Calculated properties

CaYTeSe (R3m), (11-20) surface, 8.4 Å film by MVS => work function φ 2.60 eV
(11$\bar{2}$0) trigonal AgCu$_4$Al$_3$ surface (P3m1, trigonal), d$_{slab}$ = 5.5 Å by vdW-DF2 (remark: doubtful: the k-mesh, or the interpolation on it, may be too coarse) => average DOS within approximately ±0.2 eV of the Fermi level 0.351 states/eV per atom
cubic W$_4$Ta$_7$Mo$_5$ (P$\bar{4}$3m, cubic) by PBEsol => average DOS within approximately ±0.4 eV of the Fermi level 0.627 states/eV per atom, mixing energy relative to WMo$_3$ and WTa$_3$ in the Fm$\bar{3}$m structure -116.7 meV/atom
hexagonal CaY$_3$ (P$\bar{6}$m2, hexagonal) by PBEsol => average DOS within approximately ±0.2 eV of the Fermi level 1.855 states/eV per atom, mean Fermi speed 1.553 10⁵ m/s
(110) cubic MoMnIrSi surface (F$\bar{4}$3m, cubic), d$_{slab}$ = 8.4 Å by r2SCAN+rVV10 (remark: doubtful) => average DOS within approximately ±0.2 eV of the Fermi level 0.533 states/eV per atom, spin polarization near E$_F$ 21.86 %, largest single-site spin moment (m$_{max}$) 3.685 μ_B
Ge4S2SeTe (P21/m) by PBEsol => formation energy -0.20 eV per atom
tetragonal CsRbBr$_2$F$_2$ (I4mm, tetragonal) by LDA (remark: doubtful: it includes the strain energy of another functional's geometry) => formation energy -2.05 eV per atom
(101) tetragonal AgCu surface (P4/nmm, tetragonal), d$_{slab}$ = 8.3 Å by HISS (remark: doubtful: it includes the strain energy of another functional's geometry) => surface energy 1.11 J/m2
(110) tetragonal Hf$_5$Rh$_4$Cu surface (P4/mmm, tetragonal), d$_{slab}$ = 4.6 Å by optB88-vdW (remark: doubtful: it includes the strain energy of another functional's geometry) => surface energy 1.79 J/m2
monoclinic CrTeSe$_4$ (P2/m, monoclinic) by r2SCAN+rVV10 => average DOS within approximately ±0.4 eV of the Fermi level 0.308 states/eV per atom, spin polarization near E$_F$ 36.41 %, largest single-site spin moment (m$_{max}$) 2.931 μ_B
Nb$_2$Au, (100)-cut slab, ~8 Å thick, outermost Nb replaced by Ta by PBEsol => mean distance to the closest neighbouring atom 2.715 angstrom, thickness t measured between outermost atomic centres 6.866 angstrom, minimum distance d$_{min}$ from a substitution site to any atom in the rest of the slab 2.633 angstrom
(100) orthorhombic PtSnS surface (Pca2$_1$, orthorhombic), d$_{slab}$ = 12.2 Å by HSE06 => calculated direct band gap 0.680 eV